{"compound": "Si vacancy near the interface of SiO2 on 4H-SiC(11-20)", "system": "site coordinated to 4 C in the 4H-SiC layer, at a distance of 3.8 Å from interface 2", "method": "DFT-HSE06", "remark": "one site in one model; the defect moves or rebonds away from this site", "net spin moment (charge state 0) [μB]": 2, "shortest distance across the vacancy, C-C (charge state 0) [Å]": 1.56, "largest Hirshfeld spin of one atom, on C (charge state 0) [μB]": 0.49}
{"compound": "O vacancy decorated with 2 H atoms near the amorphous HfO2/amorphous In3GaZn2O8 interface", "system": "a-In3GaZn2O8 side of interface 2, d = 0.5 Å", "method": "DFT-HSE06", "remark": "one site in one model", "net spin moment (charge state +2) [μB]": 0.00}